r2SCAN meta-GGA gives a pair made of Mg at the Ga position and Fe at the Ga position in gallium mononitride (Cs-symmetric defect, net charge 0) an average distance between the defect Mg atom and 3 neighboring N atoms of 2.025 angstrom and a total spin magnetic moment of 4 μ_B.